Calculated properties

compound & symmetry & method & result \\
\hline
CdTiGeO$_{5}$ & C2/c & r2SCAN meta-GGA & mean Bader charge on cadmium atoms 1.41 e; mean Bader charge on titanium atoms 2.40 e; mean Bader charge on germanium atoms 2.47 e; mean Bader charge on oxygen atoms -1.26 e \\
CsTl$_{2}$ScI$_{6}$ & R3 & r²SCAN+rVV10 & mean Bader charge on cesium atoms 0.83 e; mean Bader charge on thallium atoms 0.60 e; mean Bader charge on scandium atoms 1.82 e; mean Bader charge on iodine atoms -0.64 e \\
Ni$_{3}$Bi$_{2}$Se$_{2}$ & R$\bar{3}$m & r2SCAN meta-GGA & mean Bader charge on nickel atoms 0.07 e; mean Bader charge on bismuth atoms 0.49 e; mean Bader charge on selenium atoms -0.60 e \\
P$_{2}$N$_{7}$H$_{12}$Br & P$\bar{1}$ & r²SCAN+rVV10 & mean Bader charge on phosphorus atoms 3.68 e; mean Bader charge on nitrogen atoms -1.72 e; mean Bader charge on hydrogen atoms 0.45 e; mean Bader charge on bromine atoms -0.74 e \\
Sc$_{2}$CuGa$_{3}$ & Fmmm & r2SCAN meta-GGA & mean Bader charge on scandium atoms 1.50 e; mean Bader charge on copper atoms -0.74 e; mean Bader charge on gallium atoms -0.75 e \\
Ti$_{6}$CN & C2/m & r2SCAN meta-GGA & mean Bader charge on titanium atoms 0.76 e; mean Bader charge on carbon atoms -2.49 e; mean Bader charge on nitrogen atoms -2.09 e \\
Na$_{5}$WO$_{6}$ & C2/m & r2SCAN meta-GGA & mean Bader charge on sodium atoms 0.87 e; mean Bader charge on tungsten atoms 3.12 e; mean Bader charge on oxygen atoms -1.25 e \\
Rb$_{3}$CeSb$_{2}$Te$_{6}$ & C2/m & r²SCAN+rVV10 & mean Bader charge on rubidium atoms 0.77 e; mean Bader charge on cerium atoms 1.70 e; mean Bader charge on antimony atoms 0.75 e; mean Bader charge on tellurium atoms -0.92 e \\
C$_{21}$H$_{14}$N$_{2}$O & P2$_{1}$ & r²SCAN+rVV10 & mean Bader charge on carbon atoms 0.11 e; mean Bader charge on hydrogen atoms 0.12 e; mean Bader charge on oxygen atoms -1.27 e; mean Bader charge on nitrogen atoms -1.31 e \\
C2H8Fe2N8O7S4 & P-1 & r²SCAN+rVV10 & mean Bader charge on iron atoms 1.10 e; mean Bader charge on carbon atoms 1.11 e; mean Bader charge on oxygen atoms -0.83 e; mean Bader charge on nitrogen atoms -0.63 e; mean Bader charge on hydrogen atoms 0.49 e; mean Bader charge on sulfur atoms 0.61 e \\
GdAl & Pbcm & r2SCAN meta-GGA & mean Bader charge on gadolinium atoms 1.08 e; mean Bader charge on aluminum atoms -1.08 e \\
Mg$_{2}$TiIr$_{5}$B$_{2}$ & P4/mbm & r2SCAN meta-GGA & mean Bader charge on magnesium atoms 1.67 e; mean Bader charge on titanium atoms 1.56 e; mean Bader charge on iridium atoms -1.03 e; mean Bader charge on boron atoms 0.12 e \\
Sr3Al2As4 & Pnnm & r²SCAN+rVV10 & mean Bader charge on strontium atoms 1.43 e; mean Bader charge on aluminum atoms 1.96 e; mean Bader charge on arsenic atoms -2.05 e \\
AmVO4 & Fddd & r2SCAN meta-GGA & mean Bader charge on americium atoms 2.23 e; mean Bader charge on vanadium atoms 2.25 e; mean Bader charge on oxygen atoms -1.12 e \\
Ca$_{6}$Bi$_{2}$AsP & P2$_{1}$/c & r²SCAN+rVV10 & mean Bader charge on calcium atoms 1.41 e; mean Bader charge on bismuth atoms -2.07 e; mean Bader charge on arsenic atoms -2.14 e; mean Bader charge on phosphorus atoms -2.17 e \\
Pb$_{2}$HgNpO$_{6}$ & R3 & r2SCAN meta-GGA & mean Bader charge on lead atoms 1.43 e; mean Bader charge on mercury atoms 1.11 e; mean Bader charge on neptunium atoms 2.74 e; mean Bader charge on oxygen atoms -1.12 e \\
YVRu2 & P4/mmm & r2SCAN meta-GGA & mean Bader charge on yttrium atoms 1.45 e; mean Bader charge on vanadium atoms 1.14 e; mean Bader charge on ruthenium atoms -1.29 e \\
BiCu2Se3 & C2/m & r²SCAN+rVV10 & mean Bader charge on bismuth atoms 1.08 e; mean Bader charge on copper atoms 0.41 e; mean Bader charge on selenium atoms -0.63 e \\
SrAgIn & Imm2 & r2SCAN meta-GGA & mean Bader charge on strontium atoms 1.36 e; mean Bader charge on silver atoms -0.79 e; mean Bader charge on indium atoms -0.57 e \\
La2O2Se & P-3m1 & r2SCAN meta-GGA & mean Bader charge on lanthanum atoms 2.03 e; mean Bader charge on oxygen atoms -1.38 e; mean Bader charge on selenium atoms -1.31 e \\
TiCrNi$_{14}$ & P4/mmm & r2SCAN meta-GGA & mean Bader charge on titanium atoms 1.44 e; mean Bader charge on chromium atoms 0.86 e; mean Bader charge on nickel atoms -0.16 e \\
TiNiZn & P$\bar{6}$2m & r2SCAN meta-GGA & mean Bader charge on titanium atoms 1.36 e; mean Bader charge on nickel atoms -1.04 e; mean Bader charge on zinc atoms -0.33 e \\
La$_{2}$Ni$_{4}$Sb$_{3}$P & P$\bar{4}$m2 & r2SCAN meta-GGA & mean Bader charge on lanthanum atoms 1.55 e; mean Bader charge on nickel atoms -0.31 e; mean Bader charge on antimony atoms -0.37 e; mean Bader charge on phosphorus atoms -0.73 e \\
Sc$_{5}$Bi$_{3}$ & Pnma & r2SCAN meta-GGA & mean Bader charge on scandium atoms 1.22 e; mean Bader charge on bismuth atoms -1.95 e \\
Zn2MnPd2O8 & C2/m & r2SCAN meta-GGA & mean Bader charge on zinc atoms 1.40 e; mean Bader charge on manganese atoms 1.97 e; mean Bader charge on palladium atoms 1.52 e; mean Bader charge on oxygen atoms -0.97 e \\
Cu4S2SeTe & #82 & r2SCAN meta-GGA & mean Bader charge on copper atoms 0.50 e; mean Bader charge on tellurium atoms -0.05 e; mean Bader charge on selenium atoms -0.53 e; mean Bader charge on sulfur atoms -0.72 e \\
Pd$_{9}$PtSn$_{2}$ & P4/mmm & r2SCAN meta-GGA & mean Bader charge on palladium atoms -0.17 e; mean Bader charge on platinum atoms -0.26 e; mean Bader charge on tin atoms 0.90 e \\
ScPd3Cu2 & Cmmm & r2SCAN meta-GGA & mean Bader charge on scandium atoms 1.63 e; mean Bader charge on palladium atoms -0.62 e; mean Bader charge on copper atoms 0.11 e \\
Cs$_{2}$LiCuCl$_{4}$ & Fddd & r²SCAN+rVV10 & mean Bader charge on cesium atoms 0.86 e; mean Bader charge on lithium atoms 0.89 e; mean Bader charge on copper atoms 0.58 e; mean Bader charge on chlorine atoms -0.80 e \\
Er$_{2}$O$_{2}$Se & P$\bar{3}$m1 & r2SCAN meta-GGA & mean Bader charge on erbium atoms 2.09 e; mean Bader charge on oxygen atoms -1.42 e; mean Bader charge on selenium atoms -1.34 e \\
BaCr10O15 & Cmce & r²SCAN+U & mean Bader charge on barium atoms 1.65 e; mean Bader charge on chromium atoms 1.77 e; mean Bader charge on oxygen atoms -1.29 e \\
Sr$_{2}$Tc$_{2}$Ge$_{2}$N & C2/m & r2SCAN meta-GGA & mean Bader charge on strontium atoms 1.39 e; mean Bader charge on technetium atoms 0.10 e; mean Bader charge on germanium atoms -0.80 e; mean Bader charge on nitrogen atoms -1.36 e \\